orthorhombic Fe7Ni5 (Cmmm) by derived from the RPA on the volume (on r2SCAN's orbitals) => RPA mass density 8.06 g/cm³
monoclinic AgAsO2 (C2) by r2SCAN => total magnetic moment per atom 0.0 μB/atom
V3Ru4Si (R-3m) by r2SCAN with spin-orbit coupling in second variation => μ_orb of the most magnetic atom (r2SCAN) 0.004 μ_B
orthorhombic KBi2CuS4 (Cmc2_1) by r2SCAN => total magnetic moment per atom 0.0 μB/atom
LaCd3As3 (P63/mmc) by r2SCAN+rVV10 => formation enthalpy -0.7 eV per atom
monoclinic Sb2OSe2 (C2/m) by G0W0 with spin-orbit coupling => computed E_gap 1.4 eV
hexagonal TiCrAs (P-62m) by r2SCAN => formation enthalpy -0.6 eV per atom
La4BiTe3 (I4/mmm), (100) surface by r2SCAN => surface energy 0.5 J m-2
tetragonal Ti2Mn4Al3 (I4/mmm) by r2SCAN => maximum local magnetic moment 3.29 μ_B, magnetisation μ_0M 0.00 T, modulus of the electron spin polarization P(E_F) 0.00 %, FM stabilisation energy against the most favourable competing order -70 meV per magnetic atom
spinel AgIn5S8 by r2SCAN => mass density 4.84 g/cm³, signed distance to the hull of all other phases (positive above) -13 meV per atom, cohesion energy 3.47 eV per atom [lab value: AgIn5S8 (spinel, Fd-3m): density = 4.85 g/cm³ (experimental, not X-ray)]
orthorhombic YTi2O5 (Pmn2_1) by r2SCAN+DMFT at 600 K, paramagnetic => max. local √⟨m_z²⟩ (DMFT) 1.38 μ_B, largest screened local moment along one axis from paramagnetic DMFT 0.97 μ_B, computed energy gap of the paramagnetic state from dynamical mean-field theory 1.6 eV
rhombohedral Y2SiTe (R-3m) by r2SCAN => bulk modulus B_0 64 GPa
orthorhombic TaRu2 (Pnma) by PBEsol+DMFT at 600 K with a fixed double counting, paramagnetic => PM-state E_gap (DMFT) 0.0 eV, DMFT quasiparticle mass enhancement m*/m_b 1.12, DMFT Sommerfeld coefficient C_el/T per formula unit 5.2 mJ/(mol K²), DMFT local moment μ_loc (instantaneous) 1.515 μ_B, DMFT persistent local moment 0.09 μ_B
orthorhombic BiInS2 (Cmcm) by HSE06 => computed E_gap 0.0 eV
trigonal SrCd2As2 (P-3m1) by HSE06 => computed E_gap 0.9 eV
orthorhombic PdCrO4 (Cmmm) by r2SCAN => total magnetic moment per atom 0.0 μB/atom
pyrite-type MgTe2 (Pa-3) by r2SCAN+rVV10 => mass density 5.31 g/cm³, signed distance to the hull of all other phases (positive above) -30 meV per atom, cohesion energy 2.99 eV per atom
trigonal LiMgAlH6 (P321) by r2SCAN => H2 release energy 0.34 eV per molecule, first-step weight loss due to H2 release 3.14 %
cubic perovskite TlMgF3 by r2SCAN => rigidity modulus 42 GPa, Young's modulus E 108 GPa
monoclinic Ba2CaI6 (P2_1/c) by r2SCAN => V/N 44 Å³/atom
cubic Sc4FeAl3(3 2 1) slab (Im-3m) by r2SCAN => surface energy 1.6 J m-2
monoclinic Ag2SnF7 (C2/c) by HSE06 => computed E_gap 2.3 eV
tetragonal Th2N2Te (I4/mmm) by r2SCAN, on the structure from r2SCAN, of the electrons alone, at long wavelengths => r2SCAN refractive index 2.914, r²SCAN-calculated refractive index anisotropy Δn 0.218
rhombohedral Ca4Se3Cl2 (R-3m) by HSE06 => computed smallest direct gap 4.36 eV
rhombohedral TlLaS2(0001) slab (R-3m) by r2SCAN => surface energy 0.2 J m-2
MgFeGaO4 (Imma), start: r²SCAN by spin-polarised G₀W₀@r2SCAN (with r2SCAN+U's spin-orbit coupling added) => QP gap E_g (G0W0/r2SCAN, with spin-orbit interaction) 3.34 eV, exchange splitting of the conduction band edge from G0W0 on top of r2SCAN including spin-orbit coupling 0.00 eV, spin-orbit-corrected offset of the lowest empty d level above E_C in single-shot GW starting from r2SCAN 0.00 eV
MgBeSi2P4 (I-4) by diffusion Monte Carlo on cohesion (with LDA's fixed nodes, against r2SCAN) => cohesive energy correction ΔE_coh from diffusion quantum Monte Carlo -0.09 eV per atom
cubic Ba2SrSeO6 (Fm-3m) by r2SCAN+rVV10, harmonic => r2SCAN frequency of the lowest optical mode at Γ (negative values denote imaginary frequencies) 70 1/cm, r2SCAN wavenumber of the highest optical mode at Γ excluding the non-analytical term 735 1/cm, softest cell-doubling zone-boundary phonon in r2SCAN (imaginary frequencies given as negative) 79 1/cm, frequency of the leading phonon instability in r²SCAN (negative, 0 if no mode is unstable) 0 1/cm, ω_max (r2SCAN) 735 1/cm, phonon DOS centroid (r2SCAN) 318 1/cm
triclinic NaLi2BP2O8 (P-1) by diffusion Monte Carlo on cohesion (with LDA's fixed nodes, against r2SCAN+rVV10) => cohesive energy correction ΔE_coh from diffusion quantum Monte Carlo -0.12 eV per atom
hexagonal Ti2Mn3Si(0001) slab (P6_3/mmc) by r2SCAN => electron work function 3.9 eV
P4O7Se (P-1) by r2SCAN+rVV10 => total magnetic moment per atom 0.0 μB/atom
tetragonal Mo2Si (I4/mcm) by r2SCAN => formation enthalpy -0.3 eV per atom